First-principles data

| formula | space group | system | method | remark | result |
|---|---|---|---|---|---|
| C54 TiSi2 | - | (101) top surface, current in that plane and perpendicular to [10-1], single crystal with fully diffuse surfaces, with a the shortest axis and c the longest | r2SCAN + a Boltzmann size-effect model | not checked against measurements; its bulk resistivity comes from a calculation that missed its lab check | resistivity of a 5 nm wide square wire at 295 K 30.6 μΩ·cm; resistivity of a 10 nm wide square wire at 295 K 20.7 μΩ·cm; resistivity of a 20 nm wide square wire at 295 K 15.7 μΩ·cm |
| L12 ScPd3 | Pm-3m, no. 221 | averaged over orientations, single crystal with fully diffuse surfaces | RPBE + a Boltzmann size-effect model | not checked against measurements; its bulk resistivity comes from a calculation that missed its lab check | resistivity of a 5 nm wide square wire at 295 K 41.8 μΩ·cm; resistivity of a 10 nm wide square wire at 295 K 27.7 μΩ·cm; resistivity of a 20 nm wide square wire at 295 K 20.2 μΩ·cm; resistivity of a 50 nm wide square wire at 295 K 15.5 μΩ·cm |
| L12 TiIr3 | Pm-3m, no. 221 | averaged over orientations, single crystal with fully diffuse surfaces | r2SCAN + spin-orbit coupling + a Boltzmann size-effect model | not checked against measurements; its bulk resistivity comes from a calculation that missed its lab check | resistivity of a 5 nm wide square wire at 295 K 31.4 μΩ·cm; resistivity of a 10 nm wide square wire at 295 K 22.7 μΩ·cm; resistivity of a 20 nm wide square wire at 295 K 18.3 μΩ·cm; resistivity of a 50 nm wide square wire at 295 K 15.7 μΩ·cm |
| MnP-type PdSi | - | averaged over orientations, single crystal with fully diffuse surfaces | r2SCAN + a Boltzmann size-effect model | not checked against measurements; its bulk resistivity comes from a calculation that missed its lab check | resistivity of a 5 nm wide square wire at 295 K 43.5 μΩ·cm; resistivity of a 10 nm wide square wire at 295 K 29.1 μΩ·cm; resistivity of a 20 nm wide square wire at 295 K 21.8 μΩ·cm; resistivity of a 50 nm wide square wire at 295 K 17.7 μΩ·cm |
| L12 TaIr3 | Pm-3m | averaged over orientations, single crystal with fully diffuse surfaces | r2SCAN + spin-orbit coupling + a Boltzmann size-effect model | not checked against measurements; its bulk resistivity comes from a calculation that missed its lab check | resistivity of a 5 nm wide square wire at 295 K 37.5 μΩ·cm; resistivity of a 10 nm wide square wire at 295 K 23.5 μΩ·cm; resistivity of a 20 nm wide square wire at 295 K 16.4 μΩ·cm; resistivity of a 50 nm wide square wire at 295 K 12.0 μΩ·cm |
| alpha-ThSi2-type LaSi2 | I41/amd | averaged over orientations, single crystal with fully diffuse surfaces | r2SCAN + a Boltzmann size-effect model | not checked against measurements; its bulk resistivity comes from a calculation that missed its lab check | resistivity of a 5 nm wide square wire at 295 K 51.6 μΩ·cm; resistivity of a 10 nm wide square wire at 295 K 36.9 μΩ·cm; resistivity of a 20 nm wide square wire at 295 K 29.5 μΩ·cm; resistivity of a 50 nm wide square wire at 295 K 25.3 μΩ·cm |
| nickeline (NiAs) | P63/mmc, no. 194 | (10-11) top surface, current in that plane and perpendicular to [-12-10], single crystal with fully diffuse surfaces | r2SCAN + a Boltzmann size-effect model | not checked against measurements; its bulk resistivity comes from a calculation that missed its lab check; the lattice has imaginary phonons at 295 K in one or more functionals | resistivity of a 5 nm wide square wire at 295 K 30.7 μΩ·cm; resistivity of a 10 nm wide square wire at 295 K 22.1 μΩ·cm; resistivity of a 20 nm wide square wire at 295 K 17.9 μΩ·cm |
| B20 RhSi | - | averaged over orientations, single crystal with fully diffuse surfaces | r2SCAN + a Boltzmann size-effect model | not checked against measurements; its bulk resistivity comes from a calculation that missed its lab check; leaves out conduction by topological surface states | resistivity of a 5 nm wide square wire at 295 K 225 μΩ·cm; resistivity of a 10 nm wide square wire at 295 K 147 μΩ·cm; resistivity of a 20 nm wide square wire at 295 K 106 μΩ·cm; resistivity of a 50 nm wide square wire at 295 K 80.4 μΩ·cm |
| hcp Re | P63/mmc | (11-20) top surface, current along [0001], single crystal with fully diffuse surfaces | PBEsol + a Boltzmann size-effect model | not checked against measurements; the lattice has imaginary phonons at 295 K in one or more functionals | resistivity of a 5 nm wide square wire at 295 K 18.0 μΩ·cm; resistivity of a 10 nm wide square wire at 295 K 13.8 μΩ·cm; resistivity of a 20 nm wide square wire at 295 K 11.6 μΩ·cm |
| B19 MoIr | - | (101) top surface, current in that plane and perpendicular to [010], single crystal with fully diffuse surfaces | r2SCAN + a Boltzmann size-effect model | not checked against measurements; its bulk resistivity comes from a calculation that missed its lab check; the phonons aren't converged | resistivity of a 5 nm wide square wire at 295 K 26.2 μΩ·cm; resistivity of a 10 nm wide square wire at 295 K 18.6 μΩ·cm; resistivity of a 20 nm wide square wire at 295 K 14.8 μΩ·cm |
| Ta2Si | I4/mcm | (001) top surface, current along [100], single crystal with fully diffuse surfaces | r2SCAN + a Boltzmann size-effect model | not checked against measurements; its bulk resistivity comes from a calculation that missed its lab check | resistivity of a 5 nm wide square wire at 295 K 77.5 μΩ·cm; resistivity of a 10 nm wide square wire at 295 K 60.2 μΩ·cm; resistivity of a 20 nm wide square wire at 295 K 51.3 μΩ·cm |
| hcp Pb | - | (10-10) top surface, current along [-12-10], single crystal with fully diffuse surfaces | r2SCAN + a Boltzmann size-effect model | not checked against measurements; the phonons aren't converged; the lattice has imaginary phonons at 295 K in one or more functionals | resistivity of a 5 nm wide square wire at 295 K 45.6 μΩ·cm; resistivity of a 10 nm wide square wire at 295 K 36.2 μΩ·cm; resistivity of a 20 nm wide square wire at 295 K 31.7 μΩ·cm |
| 6R-CaSi2 | - | averaged over orientations, single crystal with fully diffuse surfaces | PBEsol + a Boltzmann size-effect model | not checked against measurements; its bulk resistivity comes from a calculation that missed its lab check | resistivity of a 5 nm wide square wire at 295 K 111 μΩ·cm; resistivity of a 10 nm wide square wire at 295 K 66.6 μΩ·cm; resistivity of a 20 nm wide square wire at 295 K 44.1 μΩ·cm; resistivity of a 50 nm wide square wire at 295 K 30.8 μΩ·cm |
| L12 Al3Sc | Pm-3m | (110) top surface, current in that plane and perpendicular to [001], single crystal with fully diffuse surfaces | r2SCAN + a Boltzmann size-effect model | not checked against measurements; its bulk resistivity comes from a calculation that missed its lab check | resistivity of a 5 nm wide square wire at 295 K 27.3 μΩ·cm; resistivity of a 10 nm wide square wire at 295 K 17.1 μΩ·cm; resistivity of a 20 nm wide square wire at 295 K 11.8 μΩ·cm |
| SrAg5 | P6/mmm | (10-11) top surface, current in that plane and perpendicular to [-12-10], single crystal with fully diffuse surfaces | r2SCAN + a Boltzmann size-effect model | not checked against measurements; its bulk resistivity comes from a calculation that missed its lab check | resistivity of a 5 nm wide square wire at 295 K 34.8 μΩ·cm; resistivity of a 10 nm wide square wire at 295 K 20.9 μΩ·cm; resistivity of a 20 nm wide square wire at 295 K 13.9 μΩ·cm |
| ScCu2 | I4/mmm, no. 139 | (101) top surface, current along [010], single crystal with fully diffuse surfaces | r2SCAN + a Boltzmann size-effect model | not checked against measurements; its bulk resistivity comes from a calculation that missed its lab check | resistivity of a 5 nm wide square wire at 295 K 30.3 μΩ·cm; resistivity of a 10 nm wide square wire at 295 K 21.1 μΩ·cm; resistivity of a 20 nm wide square wire at 295 K 16.4 μΩ·cm |
| B2 PdAl | Pm-3m, no. 221 | (111) top surface, current along [10-1], single crystal with fully diffuse surfaces | r2SCAN + a Boltzmann size-effect model | not checked against measurements; its bulk resistivity comes from a calculation that missed its lab check | resistivity of a 5 nm wide square wire at 295 K 25.4 μΩ·cm; resistivity of a 10 nm wide square wire at 295 K 16.4 μΩ·cm; resistivity of a 20 nm wide square wire at 295 K 11.8 μΩ·cm |
| Ru2Si | Pnma, no. 62 | averaged over orientations, single crystal with fully diffuse surfaces | PBEsol + a Boltzmann size-effect model | not checked against measurements; its bulk resistivity comes from a calculation that missed its lab check | resistivity of a 5 nm wide square wire at 295 K 64.9 μΩ·cm; resistivity of a 10 nm wide square wire at 295 K 51.2 μΩ·cm; resistivity of a 20 nm wide square wire at 295 K 44.6 μΩ·cm; resistivity of a 50 nm wide square wire at 295 K 40.8 μΩ·cm |
| Ti3B4 | Immm, no. 71 | (001) top surface, current along [100], single crystal with fully diffuse surfaces | r2SCAN + a Boltzmann size-effect model | not checked against measurements; its bulk resistivity comes from a calculation that missed its lab check | resistivity of a 5 nm wide square wire at 295 K 19.5 μΩ·cm; resistivity of a 10 nm wide square wire at 295 K 14.0 μΩ·cm; resistivity of a 20 nm wide square wire at 295 K 11.0 μΩ·cm |
| Hf2Si | I4/mcm, no. 140 | (101) top surface, current in that plane and perpendicular to [11-1], single crystal with fully diffuse surfaces | r2SCAN + a Boltzmann size-effect model | not checked against measurements; its bulk resistivity comes from a calculation that missed its lab check | resistivity of a 5 nm wide square wire at 295 K 97.1 μΩ·cm; resistivity of a 10 nm wide square wire at 295 K 63.6 μΩ·cm; resistivity of a 20 nm wide square wire at 295 K 46.6 μΩ·cm |
| Cu2Sb | P4/nmm | averaged over orientations, single crystal with fully diffuse surfaces | PBEsol + a Boltzmann size-effect model | not checked against measurements; its bulk resistivity comes from a calculation that missed its lab check | resistivity of a 5 nm wide square wire at 295 K 30.7 μΩ·cm; resistivity of a 10 nm wide square wire at 295 K 19.8 μΩ·cm; resistivity of a 20 nm wide square wire at 295 K 14.2 μΩ·cm; resistivity of a 50 nm wide square wire at 295 K 10.9 μΩ·cm |
| L12 PdCu3 | Pm-3m, no. 221 | (111) top surface, current along [10-1], single crystal with fully diffuse surfaces | r2SCAN + a Boltzmann size-effect model | not checked against measurements; its bulk resistivity comes from a calculation that missed its lab check | resistivity of a 5 nm wide square wire at 295 K 17.9 μΩ·cm; resistivity of a 10 nm wide square wire at 295 K 10.5 μΩ·cm; resistivity of a 20 nm wide square wire at 295 K 6.68 μΩ·cm |
| δ-Pd2Al3 | - | (10-11) top surface, current along [-12-10], single crystal with fully diffuse surfaces | r2SCAN + a Boltzmann size-effect model | not checked against measurements; its bulk resistivity comes from a calculation that missed its lab check | resistivity of a 5 nm wide square wire at 295 K 29.9 μΩ·cm; resistivity of a 10 nm wide square wire at 295 K 17.9 μΩ·cm; resistivity of a 20 nm wide square wire at 295 K 11.6 μΩ·cm |
| 211 MAX phase Ta2AlC | - | (10-11) top surface, current along [-12-10], single crystal with fully diffuse surfaces | r2SCAN + a Boltzmann size-effect model | not checked against measurements; its bulk resistivity comes from a calculation that missed its lab check | resistivity of a 5 nm wide square wire at 295 K 22.9 μΩ·cm; resistivity of a 10 nm wide square wire at 295 K 16.5 μΩ·cm; resistivity of a 20 nm wide square wire at 295 K 13.1 μΩ·cm |
| C15 Al2La | - | (110) top surface, current in that plane and perpendicular to [1-10], single crystal with fully diffuse surfaces | r2SCAN + a Boltzmann size-effect model | not checked against measurements; its bulk resistivity comes from a calculation that missed its lab check | resistivity of a 5 nm wide square wire at 295 K 86.8 μΩ·cm; resistivity of a 10 nm wide square wire at 295 K 69.0 μΩ·cm; resistivity of a 20 nm wide square wire at 295 K 59.9 μΩ·cm |
| B2 CuZn | - | (110) top surface, current in that plane and perpendicular to [001], single crystal with fully diffuse surfaces | r2SCAN + a Boltzmann size-effect model | not checked against measurements; its bulk resistivity comes from a calculation that missed its lab check | resistivity of a 5 nm wide square wire at 295 K 20.2 μΩ·cm; resistivity of a 10 nm wide square wire at 295 K 11.8 μΩ·cm; resistivity of a 20 nm wide square wire at 295 K 7.61 μΩ·cm |
| Zr2Si | I4/mcm, no. 140 | (100) top surface, current in that plane and perpendicular to [001], single crystal with fully diffuse surfaces | r2SCAN + a Boltzmann size-effect model | not checked against measurements; its bulk resistivity comes from a calculation that missed its lab check | resistivity of a 5 nm wide square wire at 295 K 91.1 μΩ·cm; resistivity of a 10 nm wide square wire at 295 K 60.7 μΩ·cm; resistivity of a 20 nm wide square wire at 295 K 45.4 μΩ·cm |
| fluorite-type AuGa2 | - | averaged over orientations, single crystal with fully diffuse surfaces | r2SCAN + a Boltzmann size-effect model | not checked against measurements; its bulk resistivity comes from a calculation that missed its lab check | resistivity of a 5 nm wide square wire at 295 K 31.2 μΩ·cm; resistivity of a 10 nm wide square wire at 295 K 20.6 μΩ·cm; resistivity of a 20 nm wide square wire at 295 K 15.2 μΩ·cm; resistivity of a 50 nm wide square wire at 295 K 12.1 μΩ·cm |
| Ni2Si | Pnma | (111) top surface, current in that plane and perpendicular to [1-10], single crystal with fully diffuse surfaces | r2SCAN + a Boltzmann size-effect model | not checked against measurements; its bulk resistivity comes from a calculation that missed its lab check | resistivity of a 5 nm wide square wire at 295 K 44.4 μΩ·cm; resistivity of a 10 nm wide square wire at 295 K 31.9 μΩ·cm; resistivity of a 20 nm wide square wire at 295 K 25.6 μΩ·cm |
| rock-salt TaC | - | (001) top surface, current in that plane and perpendicular to [110], single crystal with fully diffuse surfaces | r2SCAN + a Boltzmann size-effect model | not checked against measurements; its bulk resistivity comes from a calculation that missed its lab check; the phonons aren't converged | resistivity of a 5 nm wide square wire at 295 K 34.6 μΩ·cm; resistivity of a 10 nm wide square wire at 295 K 27.3 μΩ·cm; resistivity of a 20 nm wide square wire at 295 K 23.9 μΩ·cm |
| Pt2Mo-type VNi2 | Immm, no. 71 | (111) top surface, current along [1-10], single crystal with fully diffuse surfaces | r2SCAN + a Boltzmann size-effect model | not checked against measurements; its bulk resistivity comes from a calculation that missed its lab check | resistivity of a 5 nm wide square wire at 295 K 23.2 μΩ·cm; resistivity of a 10 nm wide square wire at 295 K 17.6 μΩ·cm; resistivity of a 20 nm wide square wire at 295 K 14.8 μΩ·cm |
| CaPt5 | P6/mmm, no. 191 | (10-10) top surface, current in that plane and perpendicular to [0001], single crystal with fully diffuse surfaces | r2SCAN + a Boltzmann size-effect model | not checked against measurements; its bulk resistivity comes from a calculation that missed its lab check | resistivity of a 5 nm wide square wire at 295 K 43.4 μΩ·cm; resistivity of a 10 nm wide square wire at 295 K 32.0 μΩ·cm; resistivity of a 20 nm wide square wire at 295 K 26.1 μΩ·cm |